Within r2SCAN+rVV10, a gain peak (mostly the antisymmetric Si-H stretch of SiH2 bonded to Si) in the infrared difference spectrum (after less before, reacting groups only, field normal to the surface, 20 cm-1 line width) of the step Si2H6(g) → Si2H5* + H* (at the two atoms of one dimer (bare Si and bare Si)) on clean Si(001)-2×1 (2.4 nm² cell) (remark: not checked against measurements; this method's intensities are noisy on Si and Ge, and weak ones by twofold or more; the product may have lower forms) is found to have an increase in infrared intensity per cell (equivalent single line of the same height) of 40 km/mol.